Calculated properties

According to vdW-DF2, TiOsP [P-62m] has a volume per atom of 15.0 Å3/atom. At the GGA-PBEsol level, ordered Hf0.5Zr0.5 [P-6m2] (-1.5% equibiaxial strain in (0001)) shows a volume per atom of 21.6 Å3/atom. At the SevenNet-l3i5 (machine-learned potential) level, CoNiO2 [P2/m] (-2.4% equibiaxial strain in (001)) (remark: doubtful: it relaxed to a cell whose proportions differ from the given one's by over 8%) shows a volume per atom of 9.3 Å3/atom. At the GFN1-xTB (tight binding) level, C3Si [P-4m2] (-1% equibiaxial strain in (001)) shows a volume per atom of 8.1 Å3/atom.